Computed values

clean Pt(111), ordered monolayer of the alkyne C12H5F17 (R-C≡CH → RCC* + ½ H2, R = 1H,1H,2H,2H-perfluorodecyl), 2.5 molecules per nm², 1 per cell; rev-vdW-DF2 (remark: this kind of calculation missed its lab check; such changes were mostly too negative); coating-induced work function change -0.68 eV
4H-SiC(0001) with one OH on every top-layer Si atom, ordered monolayer of the aminosilane C16H34F3NSi (O-H* + R-SiMe2(NMe2) → O-SiMe2R* + HNMe2, R = 12,12,12-trifluorododecyl), 3.05 molecules per nm², 1 per cell; BEEF-vdW on rev-vdW-DF2 geometries (remark: this kind of calculation missed its lab check; on the hexagonally stacked one of this polytype's two terraces; such changes were mostly too negative; the uncoated slab has two close forms, which differ in work function; the reference surface relaxed to a lower form); ΔΦ (vacuum level shift, no band bending) 1.15 eV
clean Ta(110), ordered monolayer of the thiol C18H38S (R-SH → RS* + ½ H2, R = octadecyl), 3.72 molecules per nm², 2 per cell; BEEF-vdW on rev-vdW-DF2 geometries (remark: this kind of calculation missed its lab check; such changes were mostly too negative); coating-induced work function change -2.08 eV
unmodified AlN (10-10) surface, ordered monolayer of the carboxylic acid C13H26O2 (R-COOH → RCOO* + H*, R = dodecyl, H* on a surface anion), 4.32 molecules per nm², 2 per cell; r2SCAN+rVV10 on rev-vdW-DF2 geometries (remark: this kind of calculation missed its lab check; such changes were mostly too negative); ΔΦ (vacuum level shift, no band bending) -0.49 eV